AgIn5Se8 in P-42m, at 300 K | r2SCAN+rVV10 | phonon thermal conductivity along the a axis 2.4 W/mK | phonon thermal conductivity along b 2.4 W/mK | phonon thermal conductivity parallel to c 0.91 W/mK
Ca2Mn2O2SeS in Cm | r2SCAN | √⟨u²⟩ per Cartesian component for Ca at 298 K 0.097 angstrom | √⟨u²⟩ per Cartesian component for Mn at 298 K 0.105 angstrom | √⟨u²⟩ per Cartesian component for O at 298 K 0.097 angstrom | √⟨u²⟩ per Cartesian component for Se at 298 K 0.097 angstrom | √⟨u²⟩ per Cartesian component for S at 298 K 0.098 angstrom
VO(AsO4) in P2_1/c, at T = 600 K | r2SCAN+rVV10 | phonon thermal conductivity along the a axis 4.8 W/mK | phonon thermal conductivity along b 1.4 W/mK | phonon thermal conductivity parallel to c 4.7 W/mK
Sr2MgBi2 in Cmc21 | r2SCAN+rVV10 | highest phonon frequency ω_max 258 cm-1 | frequency of the uppermost LO branch as q → 0 248 cm-1 | phonon band centre 109 cm-1 | ΘD from the first moment of the phonon DOS 209 K | widest phononic band gap 23 cm-1 | E_ZPE 20.3 meV/atom